Simulation summary

When an antiparallel bilayer of CdI2-type ZnBr2 on SnS2 with its upper layer shifted 5/6 of the cell's long diagonal from AbC CbA stacking (site labels read bottom to top with capitals for anions, layers strained to one common lattice, AbC AcB stacking at 1/3) is calculated with r2SCAN+rVV10 (remark: not checked against measurements), the total energy relative to the AbC AcB stacking is 38.41 meV per unit cell, the vertical distance between the nearest atomic planes of adjacent layers is 3.558 Å and the electrostatic potential step Δφ across the slab (vacuum above minus below) is 42.9 mV. When the CH₃ adsorbate on the Co/Si-terminated CoSi(100) slab with a pre-existing Si adlayer of 13.7 atoms nm⁻² (1.17 nm² of surface per periodic cell) is calculated with rev-vdW-DF2, the q_Bader(ads) is -0.62 e, the work-function difference between the surface with and without the adsorbate is -0.19 eV and the highest harmonic wavenumber of the adsorbate is 3025 cm-1.